{"formula": "wurtzite AlN", "sg": "P63mc", "case": "Mg on Al's site next to Ti on Al's site, charge 0", "xc": "r²SCAN", "remark": "such values missed their lab check, which had only other elements", "Al 2p binding energy shift relative to defect-free bulk in the initial-state approximation (single atom 2.7 Å from the defect centre) [eV]": -0.09, "Al 2p binding energy shift relative to defect-free bulk in the initial-state approximation (single atom 3.8 Å from the defect centre) [eV]": 0.23, "Al 2p binding energy shift relative to defect-free bulk in the initial-state approximation (single atom 4.1 Å from the defect centre) [eV]": -0.28, "Al 2p ΔBE (initial state, defective minus perfect crystal, 2-atom average at 4.4 Å from the defect center) [eV]": -0.24, "Al 2p ΔBE (initial state, defective minus perfect crystal, 2-atom average at 4.5 Å from the defect center) [eV]": 0.22}